Task: estimate the DFT (r2SCAN) result for an O atom (bonded to 2 In, 1 Ga and 1 Zn; 3.88 Å from the defect) at an O vacancy holding one H (charge +1; as H on metal; the missing O was bonded to 2 In and 1 Ga; nearest metals Ga at 2.0 Å, In at 2.1 Å, In at 2.7 Å, Ga at 3.0 Å and Zn at 3.3 Å) in amorphous InGaZnO4 of low density (5.53 g/cm³) (remark: such values missed their lab check; a learned potential made the glass).
Answer: NQCC C_Q for ¹⁷O 2.56 MHz and EFG tensor asymmetry 0.59

Q: What does r2SCAN+rVV10 give for the reaction O-H* + AlMe2(OiPr) → O-AlMe(OiPr)* + CH4 (first ligand exchange) on amorphous SiO2 with 4.1 OH groups per square nanometer (surface supercell of 1.45 nm²) (remark: not checked against measurements; one patch of a glass that a learned potential made; the reference surface relaxed to a lower form)?
A: The E_ads before reaction (negative = bound) is -1.82 eV, the E(separated products) − E(separated reactants) is -3.20 eV and the reaction energy from separated reactants to adsorbed products, before desorption is -2.42 eV.